zirconium disulphide, freestanding sheet, keeping the SnS₂ lattice; HSE06; ionization energy: 7.07 eV
Ag₂In (R3̄m); PBEsol; volume per atom: 18.7 A^3/atom
Ag₂F₃ (R3̄c); SevenNet-l3i5 (machine-learned potential) (remark: doubtful: it relaxed to a cell whose proportions differ from the given one's by over 8%); E_form: -1.11 eV atom⁻¹
rocksalt magnesium selenide (Fm3̄m); PBE (remark: without LO-TO splitting); maximum zone-center phonon frequency (no LO-TO splitting): 173 cm-1